Computed values

Ni₂LiP₂ in I4/mmm, #139, (001) biaxial strain, ε = +4.5% / r2SCAN+rVV10 / N(E) within ~0.2 eV of EF: 0.492 states/eV per atom